Compound, Space group, Case, Method, Work function [eV]
BaSrPdAg(110) surface, "F4̄3m, cubic", 8.1 Å film, r²SCAN, 2.39